Computed values

Task: estimate the DFT (r2SCAN) result for Zn$_2$GeSiAs$_4$ (I$\bar{4}$) (remark: signs depend on the cell's orientation).
Answer: piezoelectric tensor component e$_{14}$ -0.07 C/m², piezoelectric tensor component e$_{15}$ 0.01 C/m², piezoelectric tensor component e$_{31}$ -0.02 C/m² and piezoelectric tensor component e$_{36}$ -0.16 C/m²

Q: What does r2SCAN+rVV10 and r2SCAN give for C$_4$H$_7$KO$_6$ (Cc) (remark: signs depend on the cell's orientation)?
A: The piezoelectric tensor component e$_{31}$ is 0.12 C/m², the piezoelectric tensor component e$_{32}$ is -0.03 C/m², the piezoelectric tensor component e$_{33}$ is 0.40 C/m² and the piezoelectric tensor component e$_{35}$ is -0.19 C/m².

Q: What does r2SCAN+rVV10 and r2SCAN give for In2AsP (P-4m2) (remark: signs depend on the cell's orientation)?
A: The piezoelectric tensor component e$_{15}$ is -0.03 C/m² and the piezoelectric tensor component e$_{31}$ is -0.02 C/m².

Q: What does DFT (r2SCAN) give for β-MoSi$_2$ (P6$_2$22) (remark: signs depend on the cell's orientation)?
A: The piezoelectric tensor component e$_{14}$ is -0.59 C/m².